Task: estimate the ωB97M-V/SMD//B3LYP-D4 result for Ge–N bond cleavage in Ge(OH)3-NHGe(OH)3 (a cluster model of an oxidized germanium nitride surface) by HCl in aqueous solution (3 additional explicit water molecules, 1 M preassociated etchant, associative pathway) (remark: this method missed its lab check).
Answer: Gibbs energy of the reactant complex relative to the separated reactants (25 °C) -9.9 kJ/mol, Gibbs energy of the first transition state relative to the separated reactants (Ge-Cl forms, 25 °C) 2.8 kJ/mol, Gibbs energy of the intermediate relative to the separated reactants (adduct, 25 °C) -20.2 kJ/mol, Gibbs energy of the second transition state relative to the separated reactants (Ge-N breaks, 25 °C) 5.1 kJ/mol and Gibbs energy of the product complex relative to the separated reactants (25 °C) -13.9 kJ/mol